First-principles data

r2SCAN ΔSCF on r2SCAN+rVV10 geometries run on amorphous SiO2 with 4.1 Si-CH3 groups/nm², surface Si atom (bonded to 4 O, and to O of the adsorbate; 3.3 Å below the adsorbate-free surface's top heavy atom) beside intact adsorbed Hf(OMe)4, adsorbate coverage of 0.69 per nm² (remark: its lab check passed, but had no case like this; one small patch, and a learned potential made the glass) finished: Si 2p3/2 XPS peak position on a binding-energy scale zeroed at the adsorbate-free surface's vacuum level and calibrated with one measured line = 108.38 eV, ΔBE(Si 2p3/2) vs. the substrate peak = 0.29 eV, initial-state part of BE(Si 2p3/2) − BE(substrate Si 2p3/2) = 0.57 eV, core-hole screening contribution to the Si 2p3/2 BE shift relative to the substrate signal = -0.28 eV
r2SCAN ΔSCF on r2SCAN+rVV10 geometries run on bare CoSi2(111), ending in a Si-Co-Si trilayer, surface Si atom (bonded to 3 Co and Si, and to C of the adsorbate; level with the adsorbate-free surface's top heavy atom) beside intact adsorbed MgCp2, coverage 0.91 per nm² (remark: its lab check passed, but had no case like this; partly dissociated, with a bond stretched by over 18%) finished: BE(Si 2p3/2) relative to the Fermi edge with single-line experimental calibration = 99.27 eV, ΔBE(Si 2p3/2) vs. the substrate peak = -0.12 eV, initial-state part of BE(Si 2p3/2) − BE(substrate Si 2p3/2) = -0.03 eV, core-hole screening contribution to the Si 2p3/2 BE shift relative to the substrate signal = -0.09 eV
HSE06 ΔSCF on r2SCAN+rVV10 geometries run on pristine p(2×2)-reconstructed Si(100) with buckled dimers, surface Si atom (bonded to 3 Si, and to Al of the adsorbate; 0.2 Å below the adsorbate-free surface's top heavy atom; one of 2 alike) beside reacted AlMe2Cl (split into CH3AlCl (on Si) and CH3 (on Si)), adsorbate coverage of 0.85 per nm² (remark: its lab check passed, but had no case like this; other products may be lower) finished: Si 2p3/2 XPS peak position on a binding-energy scale zeroed at the adsorbate-free surface's vacuum level and calibrated with one measured line = 103.74 eV, ΔBE(Si 2p3/2) vs. the substrate peak = -0.56 eV
HSE06 ΔSCF on r2SCAN+rVV10 geometries run on a-InGaZnO4 with OH coverage of 6.9 nm⁻², Si atom (in SiH2; bonded to 2 H, and to 2 O of the surface) of reacted SiH2I2 (split into SiH2 (on O), I (on Zn) and I (on In)), adsorbate coverage of 0.86 per nm² (remark: its lab check passed, but had no case like this; one small patch, and a learned potential made the glass; the surface is metastable, as it has a lower form; other products may be lower) finished: Si 2p3/2 XPS peak position on a binding-energy scale zeroed at the adsorbate-free surface's vacuum level and calibrated with one measured line = 105.97 eV